Computed values

With PBEsol, we obtain for PbAsO3 in Fm-3m (at 8 GPa) a calculated lowest direct bandgap of 1.250 eV.

Calculations on PtAl3 in P4/mmm with PET-OMat-S (machine-learned potential) (remark: without LO-TO splitting) yield a highest Γ-point phonon frequency of 290 cm⁻¹.

With PBEsol, we obtain for Sn2AlTaO6 in No. 123 (remark: doubtful) a m_e* of 0.40 m₀.

Calculations on MgZnNBr in No. 160 with LDA yield a calculated VBM–CBM gap of 1.18 eV.

Calculations on Hf3NbO8 in No. 123 with revPBE (remark: doubtful) yield a density of states within about 0.4 eV of the Fermi energy of 0.305 states/eV per atom.

Calculations on Y2Ga3N5 in No. 139 with PET-OMat-S (machine-learned potential) yield a formation energy of -0.64 eV/atom.

Calculations on HfTaC2 in Cm with PBE yield a formation energy of -0.86 eV/atom.

Calculations on Cd2AsCl in R3m (+1.6% biaxial strain in the (0001) plane) with PBEsol yield an atomic volume of 29.1 A^3/atom.